Formula, Space group, System, Functional, Remark, Result
Co3Ni(0001) surface, "P63/mmc, no. 194", -, r2SCAN, -, r2SCAN-calculated oxygen adsorption energy ΔE_O -0.30 eV; r2SCAN-calculated carbon adsorption energy ΔE_C 2.40 eV; carbon adsorption energy minus oxygen adsorption energy with the r2SCAN meta-GGA functional 2.699 eV
Mn3Co4Ge(114) surface, "I4/mmm, no. 139", -, r2SCAN, -, r2SCAN-calculated oxygen adsorption energy ΔE_O -1.129 eV
WAl5, "P6322, no. 182", -, r2SCAN, −2.28 eV on another face, r2SCAN-calculated oxygen adsorption energy ΔE_O -2.074 eV
WSi(001) surface, "P4/nmm, no. 129", -, r2SCAN, -, r2SCAN-calculated oxygen adsorption energy ΔE_O -0.42 eV; r2SCAN-calculated carbon adsorption energy ΔE_C 1.55 eV; carbon adsorption energy minus oxygen adsorption energy with the r2SCAN meta-GGA functional 1.969 eV
KPd2Hg3, P6/mmm, "(10-10) surface, slab: large", r2SCAN, -, r2SCAN-calculated oxygen adsorption energy ΔE_O 1.56 eV
Pd5BiSe, P4/mmm, "(001) surface, slab: large", r2SCAN, -, r2SCAN-calculated oxygen adsorption energy ΔE_O 2.224 eV
Mn3Fe(110) surface, "Pmmm, no. 47", -, r2SCAN, -, r2SCAN-calculated oxygen adsorption energy ΔE_O -1.43 eV; r2SCAN-calculated nitrogen adsorption energy ΔE_N -1.33 eV; nitrogen adsorption energy minus oxygen adsorption energy with the r2SCAN meta-GGA functional 0.098 eV
Lu3TlC2(0001) surface, "P63/mmc, no. 194", -, r2SCAN, -, r2SCAN-calculated oxygen adsorption energy ΔE_O -2.52 eV
HfZr2N(010) surface, "Cmc21, no. 36", -, r2SCAN, -, r2SCAN-calculated oxygen adsorption energy ΔE_O -3.479 eV
Hf3Fe2Si3(001) surface, "Cmcm, no. 63", slab: large, r2SCAN, -, r2SCAN-calculated oxygen adsorption energy ΔE_O -2.846 eV
Ta8Nb3W2, "P-1, no. 2", -, r2SCAN, -, r2SCAN-calculated oxygen adsorption energy ΔE_O -2.791 eV
rhodium triarsenide(100) surface, "Im-3, no. 204", -, r2SCAN, -, r2SCAN-calculated oxygen adsorption energy ΔE_O 0.63 eV; r2SCAN-calculated carbon adsorption energy ΔE_C 3.43 eV; carbon adsorption energy minus oxygen adsorption energy with the r2SCAN meta-GGA functional 2.801 eV